When tetragonal B2BeSi in P4_2/mmc is calculated with r²SCAN, the net moment is 0.0 μB/atom.